DFT results

According to HSE06 + transition-state theory with a kT/h prefactor, a Ge dangling bond (backed by two Ge and one O) near the interface of GeO2 on Ge(001) (0.9 Å into the Ge from interface 1, total charge -1, reaction: Ge-H → bare Ge + H in a nearby bond) (remark: one path at one site in one model; more than one step, with one saddle converged; a carrier stays in the bands, so the reacting atoms have another charge; not checked against measurements) has a log10 of the ZPE-corrected forward rate constant in s⁻¹ at 125 °C of -11.5, a log10 of the ZPE-corrected forward rate constant in s⁻¹ at 400 °C of -1.3, a log10 of the ZPE-corrected reverse rate constant in s⁻¹ at 125 °C of 5.1 and a log10 of the ZPE-corrected reverse rate constant in s⁻¹ at 400 °C of 8.5.
At the HISS + transition-state theory with a kT/h prefactor level, a threefold-coordinated Si atom with one dangling bond and three Si neighbours, near the interface between SiO₂ and Si(001) (0.7 Å into the Si from interface 2, total charge 0, reaction: Si-H + H2O → Si-OH + H2) (remark: one path at one site in one model; not checked against measurements) shows a log10 of the ZPE-corrected forward rate constant in s⁻¹ at 125 °C of -8.4, a log10 of the ZPE-corrected forward rate constant in s⁻¹ at 400 °C of 0.5, a log10 of the ZPE-corrected reverse rate constant in s⁻¹ at 125 °C of -12.4 and a log10 of the ZPE-corrected reverse rate constant in s⁻¹ at 400 °C of -1.8.
According to RPBE + transition-state theory with a kT/h prefactor, an O vacancy near the interface of nitrided SiO2 on the polar faces of 4H-SiC (0.4 Å into the amorphous SiO2 from interface 1, the Si face, (0001), of 4H-SiC against nitrided SiO2, total charge 0, reaction: Si-Si + HCl → Si-Cl + H-Si) (remark: one path at one site in one model; may include a change elsewhere in the stack; not checked against measurements) has a log10 of the ZPE-corrected forward rate constant in s⁻¹ at 125 °C of 3.0, a log10 of the ZPE-corrected forward rate constant in s⁻¹ at 400 °C of 7.3, a log10 of the ZPE-corrected reverse rate constant in s⁻¹ at 125 °C of -5.8 and a log10 of the ZPE-corrected reverse rate constant in s⁻¹ at 400 °C of 2.1.
At the RPBE + transition-state theory with a kT/h prefactor level, a Ge dangling bond bonded to two Si atoms and one Ge atom near the interface between SiO₂ and fully relaxed Si₀.₅Ge₀.₅(001) (0.5 Å into the Si0.5Ge0.5 from interface 2, total charge 0, reaction: Ge• + HCl → Ge-Cl + H) (remark: one path at one site in one model; a route with other bond changes is lower; the released atom ends up bonded, not free; not checked against measurements) shows a log10 of the ZPE-corrected forward rate constant in s⁻¹ at 125 °C of 10.0, a log10 of the ZPE-corrected forward rate constant in s⁻¹ at 400 °C of 11.4, a log10 of the ZPE-corrected reverse rate constant in s⁻¹ at 125 °C of 1.0 and a log10 of the ZPE-corrected reverse rate constant in s⁻¹ at 400 °C of 6.1.